According to LDA, rhombohedral elemental antimony (R-3m, no. 166) has an intraband plasma frequency ωp (isotropic average) of 2.567 eV, a ħω_p,ab of 2.824 eV, an intraband plasma energy for polarisation parallel to the c axis of 1.954 eV, a direction-averaged resistivity scaling figure of merit (ρ0λ) of 70.22 10⁻¹⁶ Ω m², a basal-plane ρλ of 60.69 10⁻¹⁶ Ω m² and a c-axis resistivity–mean free path product of 102.4 10⁻¹⁶ Ω m².